DFT results

r2SCAN predicts that an O atom (bonded to 1 In and 3 Zn; 3.10 Å from the defect) at interstitial H (charge -1; as H on metal; nearest metals Zn at 1.6 Å, Zn at 1.7 Å, In at 3.3 Å, Zn at 3.4 Å and Zn at 3.4 Å) in amorphous InGaZnO4 of low density (5.24 g/cm³) (remark: not checked against measurements; a learned potential made the glass; usually not the lowest form at this charge; without the cell's charged background, about 0.2 eV higher per unit of positive charge; with the core hole its sign may differ) has an O 1s XPS binding energy shift (initial-state approximation) referenced to the mean of all O sites in the defect-free film of 0.15 eV and an initial-state O 1s core-level shift (CLS) from the same atom's binding energy in the pristine structure of -0.23 eV. r2SCAN predicts that an O atom (bonded to 3 In and 1 Zn; 2.89 Å from the defect) at interstitial H (charge -1; as H on metal; nearest metals In at 1.8 Å, In at 2.5 Å, In at 2.9 Å, Zn at 3.3 Å and Zn at 3.5 Å) in a-InGaZnO (In:Ga:Zn = 4:1:1) (remark: not checked against measurements; a learned potential made the glass; usually not the lowest form at this charge; includes a lasting rearrangement of the glass; without the cell's charged background, about 0.2 eV higher per unit of positive charge; with the core hole its sign may differ) has an O 1s XPS binding energy shift (initial-state approximation) referenced to the mean of all O sites in the defect-free film of 0.17 eV and an initial-state O 1s core-level shift (CLS) from the same atom's binding energy in the pristine structure of 0.00 eV. r2SCAN gives an O atom (bonded to 2 Ga; to 2 Ga and 1 Zn without the defect; 2.67 Å from the defect) at interstitial H (charge -1; as H on metal; nearest metals Ga at 1.6 Å, Zn at 1.7 Å, Ga at 2.5 Å, Ga at 3.0 Å and In at 3.0 Å) in a-InGaZnO (In:Ga:Zn = 2:3:1) (remark: not checked against measurements; a learned potential made the glass; usually not the lowest form at this charge; includes a lasting rearrangement of the glass; without the cell's charged background, about 0.2 eV higher per unit of positive charge; with the core hole its sign may differ) an O 1s XPS binding energy shift (initial-state approximation) referenced to the mean of all O sites in the defect-free film of -0.87 eV and an initial-state O 1s core-level shift (CLS) from the same atom's binding energy in the pristine structure of -0.31 eV. r2SCAN gives an O atom (bonded to 2 In, 1 Ga and 1 Zn; to 2 In, 2 Ga and 1 Zn without the defect; 2.35 Å from the defect) at an O vacancy (charge 0; the missing O was bonded to 2 In and 1 Ga; nearest metals Ga at 1.4 Å, In at 1.8 Å, In at 2.3 Å, Zn at 2.7 Å and Zn at 3.4 Å) in a-InGaZnO (In:Ga:Zn = 4:2:3) (remark: not checked against measurements; a learned potential made the glass; with the core hole its sign may differ) an O 1s XPS binding energy shift (initial-state approximation) referenced to the mean of all O sites in the defect-free film of -0.07 eV and an initial-state O 1s core-level shift (CLS) from the same atom's binding energy in the pristine structure of 0.13 eV. r2SCAN predicts that an O atom (bonded to 1 In, 2 Ga and 1 Zn; 3.99 Å from the defect) at interstitial H (charge +1; as a hydroxyl; nearest metals Zn at 2.4 Å, In at 2.5 Å, In at 2.8 Å, Ga at 2.9 Å and Zn at 2.9 Å) in a-InGaZnO (In:Ga:Zn = 1:3:2) (remark: not checked against measurements; a learned potential made the glass; without the cell's charged background, about 0.2 eV higher per unit of positive charge; with the core hole its sign may differ) has an O 1s XPS binding energy shift (initial-state approximation) referenced to the mean of all O sites in the defect-free film of 0.40 eV and an initial-state O 1s core-level shift (CLS) from the same atom's binding energy in the pristine structure of 0.33 eV.